Calculated properties

At the SCAN level, a freestanding sheet of molybdenum telluride (MoTe₂) shows an EA of 3.82 eV.

According to PBE, the (112̄0) surface plane of Sn₂SSe (R3̄m, no. 166) (4.2 Å thin film) has an average nearest-neighbor distance of 2.683 Å, a slab thickness between the outermost nuclei of 2.078 Å and a smallest interatomic separation of 2.648 Å.

According to PET-OMat-S (machine-learned potential), the (101) surface plane of Th₂Cu intermetallic (I4/mcm, no. 140) (11.1 Å thin film) has a surface formation energy of 1.05 J/m2.

At the PW91 level, TiCd intermetallic (P4/nmm, no. 129) (remark: doubtful: it includes the strain energy of another functional's geometry) shows a heat of formation of -0.05 eV per atom.

According to r2SCAN, the (11-20) surface of SnSi3 (P3m1) (8.0 Å film, hydrogen-capped) has an E_surf with the bulk solid and H₂ molecules as reference states of 0.108 J/m2.

At the r2SCAN level, a sheet of GeS shows an ionization energy of 4.79 eV.

According to PBEsol, the (001) surface of monoclinic HfO2 (P21/c) (10.4 Å film) has a surface formation energy of 1.70 J/m2.

At the PBE+D3(BJ) level, Ta2Br5Cl3 (Cm) shows a crystal density of 5.267 g/cm3, an average nearest-neighbor distance of 2.480 Å, a lattice parameter a of 12.21 Å, a b of 6.925 Å, a lattice constant c of 8.612 Å and a cell angle beta (conventional cell) of 131.3 degrees.

According to PBE0@PBE, the (001) surface plane of rock salt AgCl (5.4 Å thin film) has an EA of 3.73 eV. Measurements on AgCl (Fm-3m) find an electron affinity of 3 eV.

At the optB88-vdW level, Li₃Ag intermetallic (Fm3̄m, no. 225) shows a near-Fermi-level density of states (DOS, window half-width ≈ 0.4 eV) of 0.349 states/eV per atom.

According to PBEsol, the neutral point defect V_Mg in wurtzite MgTe (36 atoms/cell) has a total spin magnetic moment of the cell of 2 Bohr magnetons and a highest spin moment of any atom of 0.194 Bohr magnetons.

According to r2SCAN, a freestanding sheet of 1T-TaS₂ (P3̄m1, no. 164) (1 ML) has a calculated energy band gap of 0.00 eV.